Calculated properties

- m-hafnium oxide, Ta_{Hf}-Sc_{Hf}, charge +1, spin 1/2, about C1 symmetry, nucleus: Ta with 7 O at 1.94 to 2.23 Å, part of the defect, 5.35 Å from the atom with the most spin: HSE (remark: transition-metal guests' couplings missed their lab check; the PAW potential made test molecules' isotropic parts too large; the isotropic part lacks core polarization; in a test radical the isotropic part was over 25% off the all-electron value) Fermi contact term of the ¹⁸¹Ta hyperfine coupling -0.16 MHz